Simulation summary

Within MS2, In4NP2As [P3m1] (remark: doubtful: it includes the strain energy of another functional's geometry) is found to have a formation energy of -0.01 eV per atom. Within r2SCAN+rVV10, ordered In$_{0.5}$Al$_{0.5}$S [I4/mcm] is found to have a formation energy of -1.06 eV per atom. Within r2SCAN-L, AuGaF$_{5}$ [P4/n] (remark: doubtful: it includes the strain energy of another functional's geometry) is found to have a formation energy of -1.80 eV per atom. Within PBEsol, Hf$_{5}$Ta [P$\bar{6}$2m] is found to have a formation energy of 0.09 eV per atom. InCuGaF$_{6}$ [P312] was studied in r²SCAN, where its formation energy equals -2.26 eV per atom. Within HSE06, Ta$_{5}$Mo$_{2}$ [R$\bar{3}$m] (remark: doubtful: it includes the strain energy of another functional's geometry) is found to have a formation energy of -0.14 eV per atom. ordered Mg$_{2}$Hf$_{0.5}$Ti$_{0.5}$O$_{4}$ [P$\bar{1}$] was studied in PBEsol, where its formation energy equals -2.98 eV per atom. Within LDA, Mg$_{5}$AgIn [P4/mmm] (remark: doubtful: it includes the strain energy of another functional's geometry) is found to have a formation energy of -0.14 eV per atom. Within r²SCAN, AlB$_{4}$NP$_{4}$ [R3m] is found to have a formation energy of -0.15 eV per atom. Within PBEsol, PbPr2Sc2O7 [I4/mmm] is found to have a formation energy of -3.05 eV per atom. Within MACE-MPA-0 (machine-learned potential), FePt$_{2}$Mn$_{6}$ [C2/m] (remark: not the ground state) is found to have a formation energy of -0.12 eV per atom. ZnGaSnSb$_{3}$ [Imm2] was studied in r²SCAN, where its formation energy equals -0.12 eV per atom. Cs$_{4}$CrSnBr$_{12}$ [R$\bar{3}$m] was studied in TM (remark: doubtful: it includes the strain energy of another functional's geometry), where its formation energy equals -1.47 eV per atom. Sr$_{2}$In$_{2}$O$_{2}$S$_{3}$ [C2/m] was studied in LDA (remark: doubtful: it includes the strain energy of another functional's geometry), where its formation energy equals -1.90 eV per atom. La2BiAs [P4/mmm] was studied in PBEsol, where its formation energy equals -1.23 eV per atom. GdVO4 [P4/nbm] was studied in r²SCAN (remark: doubtful: it includes the strain energy of another functional's geometry), where its formation energy equals -3.21 eV per atom. Within MS-B86bl, Sr2Pd3Ag4 [Fmmm] (remark: doubtful: it includes the strain energy of another functional's geometry) is found to have a formation energy of -0.33 eV per atom. Within HSE06, WPt$_{4}$Ag$_{3}$ [I4/mmm] is found to have a formation energy of -0.04 eV per atom. In$_{3}$Ga$_{3}$AsSb$_{5}$ [Pmm2] was studied in r²SCAN, where its formation energy equals 0.03 eV per atom. Within HSE06, ZrNbSi [P-62m] is found to have a formation energy of -0.76 eV per atom. HfNi$_{6}$As [P4/mmm] was studied in MACE-MPA-0 (machine-learned potential), where its formation energy equals -0.34 eV per atom. Within PET-OMat-S (machine-learned potential), Ba$_{2}$OsN$_{2}$ [I4/mmm] is found to have a formation energy of -0.45 eV per atom. SrRh$_{4}$P$_{3}$ [P4/mmm] was studied in PBEsol, where its formation energy equals -0.94 eV per atom. In$_{2}$AlSbAs$_{2}$ [Imm2] was studied in r²SCAN, where its formation energy equals -0.36 eV per atom. PbLi$_{4}$P$_{2}$ [Cmmm] was studied in r2SCAN+D3(BJ), where its formation energy equals -0.33 eV per atom. Sb3Ga3P2As4 [P3m1] was studied in PET-MAD-S 1.6 (machine-learned potential) (remark: doubtful: it relaxed to a cell whose proportions differ from the given one's by over 8%), where its formation energy equals -0.01 eV per atom. Within PET-OMAD-S (machine-learned potential), YZnSn [P6$_{3}$/mmc] is found to have a formation energy of -0.67 eV per atom. Within HSE06, NaUS$_{4}$ [R$\bar{3}$m] is found to have a formation energy of -0.95 eV per atom. Within HSE06, Ag$_{2}$CdSiSeTe$_{3}$ [P1] (ordered, space group P1, 42% unlike pairs) is found to have a formation energy of -0.32 eV per atom. Within HSE06, Pt6Co5Si [Cmmm] (remark: doubtful: it includes the strain energy of another functional's geometry) is found to have a formation energy of -0.55 eV per atom. TiSn$_{2}$S$_{5}$Se [Cm] was studied in PET-OMat-S+D3(BJ) (machine-learned potential), where its formation energy equals -0.74 eV per atom. SrTl$_{2}$Se$_{2}$O$_{8}$ [R$\bar{3}$m] was studied in optB88-vdW (remark: doubtful: it includes the strain energy of another functional's geometry), where its formation energy equals -1.37 eV per atom.